First-principles data

Crystal; Symmetry; System; Functional; Remark; Result; lab value
MnCu2N2; P-3m1, trigonal; -; SevenNet-l3i5 (machine-learned potential); "doubtful: it relaxed to a cell whose proportions differ from the given one's by over 8%; without LO-TO splitting"; highest-frequency Γ mode without LO–TO splitting 506 cm-1; -
ScBa2Cu3O7; Pmmm; at 8 GPa; PBEsol; -; average volume per atom 12.0 Å³/atom; -
scacchite (MnCl2); R-3m; -; rev-vdW-DF2; "not the ground state; without LO-TO splitting"; highest-frequency Γ mode without LO–TO splitting 246 cm-1; highest zone-centre phonon 234.5 cm⁻¹ (298 K, A1g mode, Raman)
ScYAl2N4; P2/m; on the lattice of ScInAl2N4; PET-MAD-S 1.6 (machine-learned potential); -; "G_Hill 170.2 GPa; Hill-averaged Young's modulus 416.7 GPa"; -
Li2HOCl; Pnma, orthorhombic; (001) in-plane biaxial strain of +2.4%; PBEsol; -; "unit-cell parameter a 9.880 angstrom; b 5.539 angstrom; unit-cell parameter c 5.391 angstrom; calculated density 1.493 g/cc; average nearest-neighbor distance 1.620 angstrom; shortest Li–neighbor distance in the first coordination shell 1.934 angstrom"; -
W3TaS7Se; P3m1, trigonal; (0001) in-plane biaxial strain of -3%; GFN1-xTB (tight binding); -; "DOS near E_F (about ±0.4 eV) 0.253 states/eV per atom; energy relative to the unstrained structure 23.09 meV atom⁻¹; mean in-plane normal stress in the tension-positive convention -7.587 GPa"; -
FeCo; C2/m, monoclinic; -; TPSS; -; magnetization M 2.20 Bohr magnetons per atom; FeCo (Pm-3m): saturation moment per atom 2.5 μB (0 K)
Hf3ZrSi2Ge2; Pmm2, orthorhombic; under 12 GPa; r2SCAN; -; computed VBM–CBM gap 0.00 eV; -
PbCdCa3Li3; R-3m, rhombohedral; -; MACE-MPA-0 (machine-learned potential); -; ΔH_f -0.14 eV atom⁻¹; -
rhombohedral BiFeO3; R3c; -; PBE; -; ΔH_f -1.24 eV atom⁻¹; -
CsP4F13; I-4; -1.5% uniaxial strain along [001]; PBE; -; computed smallest valence-to-conduction band gap at the same k-point 4.776 eV; -
AsSbSeTe2; R3m; -; r²SCAN+D3(BJ); -; ΔH_f -0.11 eV atom⁻¹; -